First-principles data

PET-OMAD-S (machine-learned potential) predicts that orthorhombic ordered In₀.₅Ga₀.₅Se [Pmn2₁] has a formation energy per atom of -0.46 eV per atom.
AM05 gives tetragonal HfNbGe₂O₈ [P422] a theoretical energy band gap of 0.00 eV.
DFT (PBEsol) predicts that Co at the Cu position (CoCu) in tetragonal NaCuO [I4/mmm] (sublattice concentration 1/12) (remark: doubtful) has a cell spin magnetic moment of 2 Bohr magnetons.
DFT (r2SCAN) gives an orthorhombic Ga₃AsN₂(010) slab [Cmc2₁] (8.9 Å thick layer) a surface energy of 1.07 J/m2.
optB88-vdW predicts that a free-standing 2D crystal of monoclinic Hf₂ZrS₄Te₂ [C2/m] (2L) has a harmonic average of the effective mass of holes over crystal directions of 0.238 mₑ.
DFT (PBE) predicts that a trigonal MgZn₂O₃(112̄0) slab [P3m1] (6.5 Å thick layer) has an average distance from each atom to its closest neighbor of 1.920 Å, a distance between the top and bottom atomic planes of the slab of 4.911 Å and a closest atom–atom distance of 1.863 Å.
DFT (PBEsol) predicts that a monoclinic ordered Si₀.₅Ge₀.₅(010) slab [Cm] (H-terminated 5.9 Å slab) has a theoretical minimum direct energy gap of 1.332 eV.
rSCAN predicts that a Ge(110) slab (H-terminated 4.0 Å slab) has an electron affinity of 3.01 eV.
DFT (LDA) predicts that a neutral H interstitial (Hᵢ) in TiP-type ZrAs (32 atoms/cell) has an average DOS within approximately ±0.4 eV of the Fermi level of 0.374 states/eV per atom.
PBE+D3(BJ) predicts that a sheet of Ti4S4TeSe3 [P3m1] (2 layers) has a cleavage energy of 0.56 J/m2.
AM05 predicts that neutral antisite Sb on the Te sublattice (SbTe) in tetragonal LaSbTe [P4/nmm] (24 atoms/cell) (remark: doubtful) has an average DOS within approximately ±0.4 eV of the Fermi level of 0.306 states/eV per atom.
DFT (PBE) predicts that the (100) surface of ZrO2 [Pca21] (5.3 Å film) has an ionization energy of 7.16 eV.
DFT (PBEsol) predicts that neutral antisite Mo on the Ta sublattice (Mo_{Ta}) in cubic TaV₄Mo [F4̄3m] (24 atoms/cell) has an average DOS within approximately ±0.4 eV of the Fermi level of 0.671 states/eV per atom.
SCAN gives tetragonal LaIrSi₃ [I4mm] an average DOS within approximately ±0.4 eV of the Fermi level of 0.294 states/eV per atom.
GW (G₀W₀@PBE) predicts that SnSi2GeO8 [P-1] has a theoretical energy band gap of 4.69 eV.
DFT (PBE) gives an orthorhombic ordered GaAs₀.₅Sb₀.₅(010) slab [Pmc2₁] (14.6 Å thick layer) an ionization energy of 4.45 eV.
PET-OMat-S (machine-learned potential) predicts that rhombohedral Mg₃AlSi₈ [R3̄m] has a bulk modulus B_0 of 62 GPa.
HSE06@PBE gives a rhombohedral AlBN₂(112̄0) slab [R3m] (8.5 Å thick layer) an electron affinity of 2.12 eV.
DFT (LDA) gives an orthorhombic TaW(010) slab [Cmme] (6.9 Å thick layer) a theoretical energy band gap of 0.00 eV.
DFT (PBEsol) predicts that neutral antisite In on the Al sublattice (InAl) (site 1 of 3) in monoclinic InAl₃N₃P [Cm] (24-atom supercell, elemental reference states) has a defect formation enthalpy ΔH_f of 1.79 eV.
DFT (PBEsol) gives a tetragonal HfNi₂Si₂(100) slab [I4/mmm] (7.4 Å thick layer) an average distance from each atom to its closest neighbor of 2.336 Å, a distance between the top and bottom atomic planes of the slab of 6.014 Å and a closest atom–atom distance of 2.210 Å.
DFT (PBEsol) predicts that rhombohedral ordered PbZr₀.₅Ti₀.₅O₃ [R3m] has a unit cell dimension a of 5.707 Å, a c of 14.17 Å, a density of 8.097 g/cm3, an average distance from each atom to its closest neighbor of 2.057 Å and an average distance between Pb and its 3 nearest neighbours of 2.474 Å.
DFT (PBE) gives Sb at the Zr position (SbZr) in tetragonal ordered Hf₀.₅Zr₀.₅O₂ [P4̄m2] (sublattice concentration 1/4) a unit cell dimension a of 3.617 Å, a c of 5.286 Å, an average distance from the impurity site to the 4 nearest atoms of 2.103 Å and a volumetric strain based on volume per atom of 1.244 %.
DFT (r2SCAN) predicts that a (0001)-cut slab of Ni (approx. thickness 12 Å, Co instead of the outermost Ni) has a net spin moment of 1.12 μ_B/atom.